First-principles data

Task: estimate the LC-ωPBE result for Bi$_{3}$O$_{4}$At (space group P4/mmm, tetragonal).
Answer: computed smallest direct gap 6.640 eV and median energy of the optical transitions 10.98 eV